Calculations on Sc2Pd8Zn2InGa3 (#71) with DFT-r2SCAN yield a mean In–neighbor distance (8 nearest neighbors) of 2.785 Å.